DFT results

With Stillinger-Weber (force field), we obtain for Hg3SeTe2 (Imm2) a shear modulus (VRH average) of 15.58 GPa, a Young's modulus E in the Hill approximation of 41.91 GPa, a Poisson's ratio from the Hill-averaged bulk and shear moduli of 0.345, a longitudinal sound velocity vl (polycrystalline) of 2.841 km/s, a speed of sound (shear waves, polycrystal) of 1.382 km/s and a Debye characteristic temperature from elastic data of 146.0 K.
Calculations on AlBP₂ (R3m, no. 160) with r²SCAN+D3(BJ) yield a shear modulus (VRH average) of 78.52 GPa, a Young's modulus E in the Hill approximation of 190.7 GPa, an elastic constant C11 of 207.6 GPa, an elastic constant C12 of 47.45 GPa and an elastic constant C13 of 51.96 GPa.
With PET-OMAD-S (machine-learned potential), we obtain for B₂NP (R3m, no. 160) a shear modulus (VRH average) of 174.6 GPa, a Young's modulus E in the Hill approximation of 414.4 GPa, an elastic constant C11 of 406.4 GPa, an elastic constant C12 of 91.65 GPa, an elastic constant C13 of 102.9 GPa and an elastic constant C33 of 611.0 GPa.
With PET-OMat-S (machine-learned potential), we obtain for zirconium(IV) sulfide (Fm3̄m, no. 225) a shear modulus (VRH average) of 26.74 GPa, a Young's modulus E in the Hill approximation of 73.93 GPa, an elastic constant C11 of 233.2 GPa, an elastic constant C12 of 40.32 GPa and an elastic constant C44 of 6.81 GPa.
With PET-OMat-S (machine-learned potential), we obtain for MnFeCo₆ (P4/mmm, no. 123) a shear modulus (VRH average) of 83.41 GPa, a Young's modulus E in the Hill approximation of 192.2 GPa, an elastic constant C11 of 147.0 GPa, an elastic constant C12 of 60.35 GPa, an elastic constant C13 of 63.98 GPa and an elastic constant C33 of 158.1 GPa.
With PET-MAD-S 1.6 (machine-learned potential), we obtain for Hf3ZrN4 (Cmmm) (on the lattice of Hf3TiN4) a shear modulus (VRH average) of 143.8 GPa, a Young's modulus E in the Hill approximation of 369.4 GPa, a Poisson's ratio from the Hill-averaged bulk and shear moduli of 0.284, a longitudinal sound velocity vl (polycrystalline) of 6.130 km/s, a speed of sound (shear waves, polycrystal) of 3.364 km/s and a Debye characteristic temperature from elastic data of 499.8 K.
Calculations on Zr3GeO8 (Cmmm) with rigid-ion Morse (force field) yield a shear modulus (VRH average) of 126.6 GPa, a Young's modulus E in the Hill approximation of 327.6 GPa, a Poisson's ratio from the Hill-averaged bulk and shear moduli of 0.294, a longitudinal sound velocity vl (polycrystalline) of 8.871 km/s, a speed of sound (shear waves, polycrystal) of 4.791 km/s and a Debye characteristic temperature from elastic data of 697.3 K.
With MACE-MPA-0 (machine-learned potential), we obtain for Ge₂Pb₃C₃Sn₂ (P3m1, no. 156) a shear modulus (VRH average) of 13.37 GPa, a Young's modulus E in the Hill approximation of 37.39 GPa, an elastic constant C11 of 97.72 GPa, an elastic constant C12 of 51.26 GPa, an elastic constant C13 of 42.75 GPa and an elastic constant C33 of 83.36 GPa.